Calculated properties

Formula	Symmetry	System	Functional	Energy relative to the unstrained cell [meV/atom]	Mean in-plane stress, positive in tension [GPa]
BaLaS2F	P4/nmm, #129	-1% biaxial strain in the (100) plane	GGA-PBEsol	1.503	-0.961
BaMgS2O8	R-3, #148	+2.4% biaxial strain in the (10-10) plane, other dimensions held	r²SCAN	5.682	2.793